DFT results

## CdLaHg4 [P4/mmm]
r2SCAN results
computed E_gap: 0.00 eV

## CuMnN [P4/nmm], under an applied pressure of 12 GPa
r2SCAN results
computed E_gap: 0.00 eV

## Cu2ScYO2S2 [P4mm]
r2SCAN results
computed E_gap: 1.75 eV

## BaScGaTe4 [P-42m], on the lattice of BaAlGaTe4
HSE06 results
computed E_gap: 2.45 eV

## Sc2Se [P4/nmm], at the lattice parameters of Sc2S
r2SCAN results
computed E_gap: 0.00 eV

## MgSiO3 [Ibam]
evGW@r2SCAN results
computed E_gap: 8.13 eV
experiment: MgSiO3 (enstatite, Pbca): band gap 8.8 eV (300 K, normal-incidence specular reflectance)

## In2CdSeTe3 [P1]
MS0 results
computed E_gap: 1.17 eV

## Mg5ZnS2Te4 [P3m1], +2.4% biaxial strain in the (0001) plane, other dimensions held
HSE06 results
computed E_gap: 2.45 eV

## AlSiTe3 [P-31m]
DD-r2SCANH+SOC results
computed E_gap: 1.64 eV

## Ni6GeAs [P4/mmm], at the lattice parameters of Ni6SnAs
rev-vdW-DF2 results
computed E_gap: 0.00 eV

## GaInMn6C2 [Fm-3m], uniaxially strained by -2% along [001]
HISS results
computed E_gap: 0.00 eV

## CdZnO2 [P-4m2]
HSE06 results
computed E_gap: 1.46 eV